Computed values

Q: What does r2SCAN give for Li3Cu2TaO6 (space group C2/c)?
A: The net spin moment is 0.0 Bohr magnetons per atom.

Task: estimate the PBEsol result for CuPtBa2P2 (space group Pmm2).
Answer: net spin moment 0.0 Bohr magnetons per atom

Task: estimate the r2SCAN result for TaGaCa2O6 (space group P2_1/c).
Answer: net spin moment 0.0 Bohr magnetons per atom

Task: estimate the r2SCAN result for K2PtH6 (space group Fm-3m).
Answer: net spin moment 0.0 Bohr magnetons per atom

Q: What does r²SCAN+rVV10 give for BaSbSe2I (space group P2_12_12_1)?
A: The net spin moment is 0.0 Bohr magnetons per atom.

Task: estimate the r2SCAN result for PbBr2 (space group P4_2/mnm).
Answer: net spin moment 0.0 Bohr magnetons per atom

Task: estimate the r2SCAN result for Ti2FeS4 (space group Fd-3m).
Answer: net spin moment 0.3 Bohr magnetons per atom

Task: estimate the r2SCAN result for Ge2N3H (space group Cmc2_1).
Answer: net spin moment 0.0 Bohr magnetons per atom

Task: estimate the r2SCAN result for RhScSb (space group Pnma).
Answer: net spin moment 0.0 Bohr magnetons per atom

Task: estimate the r2SCAN result for AgZrGe (space group P4/nmm).
Answer: net spin moment 0.0 Bohr magnetons per atom

Task: estimate the r2SCAN result for Ti2CoCsO6 (space group P-31m).
Answer: net spin moment 0.0 Bohr magnetons per atom

Q: What does r2SCAN give for CsCl-type RuSi (space group Pm-3m)?
A: The net spin moment is 0.0 Bohr magnetons per atom.

Q: What does PBEsol give for LaCBr (space group C2/m)?
A: The net spin moment is 0.0 Bohr magnetons per atom.

Q: What does PBEsol give for CaCu5-type Ni5La (space group P6/mmm) (remark: the magnetic order is undecided)?
A: The net spin moment is 0.2 Bohr magnetons per atom.

Task: estimate the r²SCAN+rVV10 result for NaTiO(PO4) (space group Cc).
Answer: net spin moment 0.0 Bohr magnetons per atom

Q: What does r2SCAN give for GaO (space group Imm2)?
A: The net spin moment is 0.0 Bohr magnetons per atom.